DFT results

r²SCAN (on a learned potential's structures, which DFT didn't relax again where its forces were small, with any size correction from that potential's own relaxations) predicts that NdPrF6 in C2, No. 5 has a migration barrier Em for 3D F diffusion by the vacancy mechanism of 0.21 eV.
r²SCAN+U (on a learned potential's structures, which DFT didn't relax again where its forces were small, with any size correction from that potential's own relaxations) predicts that NiGe2F6 in Pa-3, No. 205 (ion: F, by: vacancy, directions: 3) has a migration barrier Em for 3D F diffusion by the vacancy mechanism of 0.38 eV.